Simulation summary

HSE06 at r2SCAN's lattice run on α-Al2O3 in R-3c, N substitutional on O (NO), charge +2, C1 symmetry, atom: the defect's N, with 1 O and 3 Al as neighbours finished: highest single-atom vibrational wavenumber with all other atoms frozen = 732 cm-1
HSE06 at r2SCAN's lattice run on alpha-quartz SiO2, F–Mg defect pair (FO–MgSi), charge -1, C1 symmetry, atom: the defect's F, with 1 Si and 1 Mg as neighbours finished: highest single-atom vibrational wavenumber with all other atoms frozen = 681 cm-1
r²SCAN run on baddeleyite-type HfO2, Zr–N defect pair (Zr_Hf–N_i), charge +3, C1 symmetry, atom: the defect's N, with 3 O, 1 Zr and 2 Hf as neighbours (remark: the structure may be metastable in r2SCAN) finished: highest single-atom vibrational wavenumber with all other atoms frozen = 912 cm-1, ν̃_E (intermediate-stiffness axis, all other atoms fixed) = 711 cm-1, Einstein wavenumber along the softest principal axis (all other atoms fixed) = 647 cm-1
r²SCAN run on 4H-SiC in P63mc, B on C's site next to interstitial O, 4H polytype, charge -1, Cs symmetry, atom: the defect's B, with 1 O and 3 Si as neighbours finished: highest single-atom vibrational wavenumber with all other atoms frozen = 961 cm-1, ν̃_E (intermediate-stiffness axis, all other atoms fixed) = 839 cm-1, Einstein wavenumber along the softest principal axis (all other atoms fixed) = 756 cm-1
PBEsol at r2SCAN's lattice run on beta-Si3N4 in P63/m, P substitutional on N (PN), charge 0, C1 but nearly Cs symmetry, atom: the defect's P, with 3 Si as neighbours finished: highest single-atom vibrational wavenumber with all other atoms frozen = 542 cm-1
r²SCAN run on diamond cubic Si in Fd-3m, Se–O defect pair (Se_Si–O_i), charge 0, Cs symmetry, atom: the defect's O, with 2 Si as neighbours finished: highest single-atom vibrational wavenumber with all other atoms frozen = 996 cm-1, ν̃_E (intermediate-stiffness axis, all other atoms fixed) = 266 cm-1, Einstein wavenumber along the softest principal axis (all other atoms fixed) = 160 cm-1
r²SCAN run on beta-Ga2O3 in C2/m, Li on Ga's site next to N on O's site, charge 0, at a 6-fold site of Ga and a 3-fold site of O, C1 symmetry, atom: the defect's N, with 1 O and 2 Ga as neighbours finished: highest single-atom vibrational wavenumber with all other atoms frozen = 826 cm-1, ν̃_E (intermediate-stiffness axis, all other atoms fixed) = 655 cm-1, Einstein wavenumber along the softest principal axis (all other atoms fixed) = 358 cm-1
r²SCAN run on wurtzite ZnO in P63mc, P on Zn's site, charge +3, C3v symmetry, atom: the defect's P, with 4 O as neighbours (remark: further local modes may be missing) finished: highest single-atom vibrational wavenumber with all other atoms frozen = 693 cm-1, ν̃_E (intermediate-stiffness axis, all other atoms fixed) = 691 cm-1, Einstein wavenumber along the softest principal axis (all other atoms fixed) = 675 cm-1
RPBE at r2SCAN's lattice run on Si2N2O in Cmc21, Al on Si's site, charge -1, C1 symmetry, atom: the defect's Al, with 1 O and 3 N as neighbours finished: highest single-atom vibrational wavenumber with all other atoms frozen = 551 cm-1
r²SCAN run on InGaZnO4 in P2/m, Ga–O defect pair (Ga_Zn–O_i), Ga and Zn ordered in rows, charge -1, C1 symmetry, atom: the defect's O, with 2 Ga and 1 Zn as neighbours (remark: further local modes may be missing) finished: highest single-atom vibrational wavenumber with all other atoms frozen = 842 cm-1, ν̃_E (intermediate-stiffness axis, all other atoms fixed) = 566 cm-1, Einstein wavenumber along the softest principal axis (all other atoms fixed) = 231 cm-1
r²SCAN run on bixbyite In2O3 in Ia-3, Si on In's site next to interstitial H, charge +2, C1 symmetry, atom: the defect's Si, with 4 O as neighbours finished: highest single-atom vibrational wavenumber with all other atoms frozen = 600 cm-1, ν̃_E (intermediate-stiffness axis, all other atoms fixed) = 581 cm-1, Einstein wavenumber along the softest principal axis (all other atoms fixed) = 510 cm-1
r²SCAN run on monoclinic ZrO2, Cl–H defect pair (Cl_O–H_i), charge 0, at a 3-fold site of O, C1 symmetry, atom: the defect's H, with 2 Zr, 2 O and 1 Cl as neighbours finished: highest single-atom vibrational wavenumber with all other atoms frozen = 1511 cm-1, ν̃_E (intermediate-stiffness axis, all other atoms fixed) = 1093 cm-1, Einstein wavenumber along the softest principal axis (all other atoms fixed) = 880 cm-1